Within r2SCAN+rVV10, one NO molecule in SiOCN (amorphous, 11 at% H, model formula Si40O40N18C10H14) (at one cell's bottleneck, in a ring of 10 Si, 2 C, 2 N and 6 O atoms, centred 2.16 Å from the nearest atom of the undisturbed glass, closest contact N to O 2.30 Å, at the transition state) (remark: the glass is a bond-switching model; the search can miss sites where the gas takes an electron or reacts) is found to have a maximum guest harmonic frequency in the frozen-host approximation of 1950 cm-1, a 2nd highest harmonic vibrational wavenumber of the guest in the rigid glass of 270 cm-1, a harmonic vibrational frequency of the guest's 3rd highest mode with the glass atoms frozen of 220 cm-1, a rigid-host harmonic frequency ω of guest mode 4 (in descending order of frequency) of 190 cm-1 and a rigid-host harmonic frequency ω of guest mode 5 (in descending order of frequency) of 160 cm-1.

One Xe atom in a-SiO2 (TS geometry at one supercell's bottleneck, ringed by 8 Si and 8 O atoms and centred 2.06 Å from the nearest atom of the empty host, with a closest Xe–O contact of 2.79 Å) was studied in r2SCAN+rVV10 (remark: a learned potential made the glass), where its maximum guest harmonic frequency in the frozen-host approximation equals 150 cm-1 and its 2nd highest harmonic vibrational wavenumber of the guest in the rigid glass equals 110 cm-1.

Within r2SCAN+rVV10, one CO molecule in phosphorus-doped oxide (PSG) with 1 P per 8 Si (Si32P4O74 cell) (transition state at the bottleneck of one cell, in a ring of 9 Si, 1 P and 10 O atoms, centered 2.22 Å from the nearest atom of the unperturbed glass, shortest contact C–O 2.46 Å) (remark: the glass is a bond-switching model) is found to have a maximum guest harmonic frequency in the frozen-host approximation of 2150 cm-1, a 2nd highest harmonic vibrational wavenumber of the guest in the rigid glass of 320 cm-1, a harmonic vibrational frequency of the guest's 3rd highest mode with the glass atoms frozen of 270 cm-1, a rigid-host harmonic frequency ω of guest mode 4 (in descending order of frequency) of 200 cm-1 and a rigid-host harmonic frequency ω of guest mode 5 (in descending order of frequency) of 140 cm-1.

One Ar atom in CH2-bridged OSG (SiCOH) with CH2 at 25% of the bridging sites (modeled as Si32C16O48H32) (at rest in the deepest energy well of a single cell, centered 2.85 Å from the closest atom of the undisturbed matrix, with a closest contact of 2.88 Å between Ar and H) was studied in r2SCAN+rVV10 (remark: the glass is a bond-switching model), where its maximum guest harmonic frequency in the frozen-host approximation equals 70 cm-1 and its 2nd highest harmonic vibrational wavenumber of the guest in the rigid glass equals 40 cm-1.